DFT results

optB88-vdW//rev-vdW-DF2 predicts that the reaction CH2C* → CHC* + H* on W(110) (remark: the same calculation in rev-vdW-DF2 missed its lab check) has an activation energy from the adsorbed reactant of 0.23 eV.
optB88-vdW//rev-vdW-DF2 predicts that the elementary step HCO* → CH* + O* at the Co/Si-terminated (100) surface of CoSi (remark: the same calculation in rev-vdW-DF2 missed its lab check) has an activation energy from the adsorbed reactant of 0.85 eV.
rev-vdW-DF2 gives the elementary step CH3NH* + * → CH3* + NH* on Ru(10-15) (remark: this method missed its lab check) an activation energy from the adsorbed reactant of 1.55 eV.
r2SCAN+rVV10//rev-vdW-DF2 predicts that the dissociation of SiHN(C(CH3)(NCH3))(CH3)* into SiN(C(CH3)(NCH3))(CH3)* and H* on Co(0001) (remark: the same calculation in rev-vdW-DF2 missed its lab check) has an activation energy from the adsorbed reactant of 0.49 eV.
RPBE//rev-vdW-DF2 predicts that CCCHCO(ads) → CHCC(ads) + CO(ads) on CoSi2(111) with Si termination has an activation energy from the adsorbed reactant of 0.91 eV.
rev-vdW-DF2 predicts that the reaction NO* → N* + O* on Rh(111) (remark: this method missed its lab check) has an activation energy from the adsorbed reactant of 1.52 eV.
r2SCAN+rVV10//rev-vdW-DF2 gives the reaction Mo((CH3)3CN)(N(CH3)2)2* → Mo((CH3)3CN)(N(CH3)2)* + N(CH3)2* on Si-terminated tetragonal MoSi2(112) (remark: the same calculation in rev-vdW-DF2 missed its lab check; the barrier may be too low, as DFT didn't follow the whole path) an activation energy from the adsorbed reactant of 0.29 eV.
optB88-vdW//rev-vdW-DF2 predicts that the reaction SiI3OC(CH3)(CHC(CH3)(O))* → SiI2OC(CH3)(CHC(CH3)(O))* + I* on Ru/Si-terminated CsCl-type RuSi(110) (remark: the same calculation in rev-vdW-DF2 missed its lab check; a lower, chelated state may have been missed; it probably has a faster way to split) has an activation energy from the adsorbed reactant of 0.20 eV.
rev-vdW-DF2 predicts that the reaction CH3CH2I* → CH2CH2I* + H* on Ni(111) (remark: this method missed its lab check; further bonds break past the saddle) has an activation energy from the adsorbed reactant of 0.90 eV and an apparent activation barrier, referenced to the gas-phase reactant of -0.20 eV.
optB88-vdW//rev-vdW-DF2 predicts that the reaction Ti(cyclo[CCHCHCHCH])(CH3)2(Cp)* → Ti(CH3)2(Cp)* + cyclo[CCHCHCHCH]* on Al-terminated Al3Ti(110) (remark: the same calculation in rev-vdW-DF2 missed its lab check; the barrier may be too low, as DFT didn't follow the whole path) has an activation energy from the adsorbed reactant of 0.95 eV.
optB88-vdW//rev-vdW-DF2 gives SiI2N(C(CH3)(NCH3))(CH3)* → Me-amd* + SiI2* on the Si-terminated NiSi2(111) surface (Me-amd: N,N'-dimethylacetamidinate) (remark: the same calculation in rev-vdW-DF2 missed its lab check; a reactant or product has no intact minimum) an activation energy from the adsorbed reactant of 0.65 eV.
rev-vdW-DF2 gives the elementary step SiCl2I2* + * → SiCl2I* + I* on Mo3Si(110) with Si termination (remark: this method missed its lab check; the barrier may be too low, as DFT didn't follow the whole path; the saddle is mainly another motion than the bond's breaking) an activation energy from the adsorbed reactant of 0.31 eV and an apparent activation barrier, referenced to the gas-phase reactant of -1.84 eV.
r2SCAN+rVV10//rev-vdW-DF2 gives the reaction Rh(CH2CHCH2)* → Rh(CH2CCH2)* + H* on Si-terminated MnP-type RhSi(011) (axes b < a < c) (remark: the same calculation in rev-vdW-DF2 missed its lab check; the barrier may be too low, as DFT didn't follow the whole path) an activation energy from the adsorbed reactant of 1.61 eV.
r2SCAN+rVV10//rev-vdW-DF2 gives CH2N(ads) → HCN(ads) + H(ads) on C54-TiSi2(131) (Si/Ti termination, a < b < c) (remark: the same calculation in rev-vdW-DF2 missed its lab check) an activation energy from the adsorbed reactant of 1.28 eV.
optB88-vdW//rev-vdW-DF2 gives SiCl3CH2CHCH2* → CH2CHCH2* + SiCl3* on Ni-terminated δ-Ni2Si(100) (b < a < c) (remark: the same calculation in rev-vdW-DF2 missed its lab check) an activation energy from the adsorbed reactant of 1.43 eV and an apparent activation barrier, referenced to the gas-phase reactant of -0.33 eV.
rev-vdW-DF2 predicts that the elementary step Mo(C2H5)F3* + * → Mo(C2H5)F2* + F* on Mo(110) (remark: this method missed its lab check; the saddle has no imaginary mode on a rigid slab) has an activation energy from the adsorbed reactant of 0.45 eV.